Computed values

BiY$_{3}$O$_{7}$ (#2), Bi-on-Y antisite defect (Bi$_{\mathrm{Y}}$), 2i, frac. coords. 0.46 0.99 0.25, atomic μ fixed by the host's decomposition phases by r²SCAN with HSE06 band edges (remark: further charges may be stable) => defect formation energy at mid-gap 0.36 eV
AlLiK$_{2}$P$_{2}$ (#72), vacancy on the K sublattice (V$_{\mathrm{K}}$), under the most favorable growth conditions for the defect by r²SCAN with HSE06 band edges (remark: further charges may be stable) => formation energy at the VBM for charge state -1 1.36 eV
HfSnO4 (Cmmm), interstitial Sn by r²SCAN with HSE06 band edges (remark: further charges may be stable) => 0–0 transition energy for hole capture starting from charge state +2 2.48 eV, reorganisation energy λ for hole capture by a centre of charge +2 0.96 eV, mean phonon energy of the q → q + 1 hole-capture transition with q = +2 62 meV, lower bound to the Huang-Rhys S factor for hole capture at a centre in charge state +2 15.3, classical activation barrier to radiationless hole capture at a centre of charge +2 0.60 eV, peak photon energy emitted if hole capture by the +2 charge state is radiative 1.52 eV
Ti8N5 (P-4m2), (101) surface, ending in 2 Ti over Ti2N2 and, on the other side, ending in Ti2N over Ti2N2 by DFT (r2SCAN) => surface energy γ̄ (mean of top and bottom surfaces) 2.50 J/m2, directionally averaged mean tensile surface stress f 1.1 N/m
monoclinic hafnium(IV) oxide (#14), Ni-on-Hf substitution (Ni$_{\mathrm{Hf}}$) by r²SCAN with HSE06 band edges => no-phonon line energy for electron trapping by the defect in charge state -1 3.88 eV, structural relaxation energy after a defect of charge -1 captures an electron 1.03 eV, mean energy of the phonons coupled to electron capture by a center of charge -1 69 meV, S (Huang–Rhys, lower bound) for e⁻ capture at q = -1 15.0, classical NMP barrier (e⁻ capture, initial charge state -1) 1.96 eV, free-to-bound emission peak (radiative electron capture, initial q = -1) 2.84 eV
wurtzite beryllium monoxide (#186), B–H complex (B$_{\mathrm{Be}}$–H$_{\mathrm{i}}$) by hybrid DFT (HSE06) (remark: B_Be–H_i(-4) may not be converged; B_Be(-4) can rearrange into a lower defect; B_Be(-4) may not be converged) => pairing energy (n-type limit, E$_{F}$ = E$_{c}$, positive = bound) -0.18 eV
alpha-Al2O3 (R-3c), Ge on Al's site next to Mg on Al's site by PBE0 => pairing energy (Ge$_{\mathrm{Al}}^{•}$ + Mg$_{\mathrm{Al}}^{×}$ ⇌ (Ge$_{\mathrm{Al}}$–Mg$_{\mathrm{Al}}$)$^{•}$, positive = bound) 0.10 eV, pairing energy (Ge$_{\mathrm{Al}}^{•}$ + Mg$_{\mathrm{Al}}$′ ⇌ (Ge$_{\mathrm{Al}}$–Mg$_{\mathrm{Al}}$)$^{×}$, positive = bound) 0.59 eV, pairing energy (Ge$_{\mathrm{Al}}$′ + Mg$_{\mathrm{Al}}$′ ⇌ (Ge$_{\mathrm{Al}}$–Mg$_{\mathrm{Al}}$)′′, positive = bound) -0.37 eV
CsAgF3 (I4/mcm), (101) surface, ending in half a plane of F over half a plane of Ag, half a plane of F and CsF by DFT (r2SCAN) => sphere-integrated magnetisation of the outermost silver atoms 0.32 μB
caesium hexachlorogermanate (Cs$_{2}$GeCl$_{6}$) (#225), Ge interstitial (Ge$_{\mathrm{i}}$) by hybrid DFT (HSE06) (remark: further charges may be stable) => (4+/2+) CTL above the VBM 1.97 eV, (4+/2+) CTL below the CBM 1.50 eV, (2+/0) CTL above the VBM 2.62 eV, (2+/0) CTL below the CBM 0.84 eV
h-boron nitride (#194), H interstitial (H$_{\mathrm{i}}$) by PBE0 => (+/-) CTL above the VBM 3.42 eV
Al$_{4}$CdAs$_{4}$Se (#160), vacancy on the As sublattice (V$_{\mathrm{As}}$), 3a site (0, 0, 0.05), most favorable growth conditions for the defect by r²SCAN with HSE06 band edges (remark: further charges may be stable) => formation energy at the VBM for charge state +3 1.06 eV, formation energy at the VBM for charge state +2 1.68 eV, formation energy at the VBM for charge state +1 1.62 eV, formation energy at the VBM for charge state 0 2.77 eV, formation energy at the VBM for charge state -1 4.37 eV, formation energy at the VBM for charge state -2 6.71 eV
Cu$_{2}$AgPSe$_{4}$ (#121), H interstitial (H$_{\mathrm{i}}$), under the most favorable growth conditions for the defect by r²SCAN with HSE06 band edges => defect formation energy at mid-gap 1.69 eV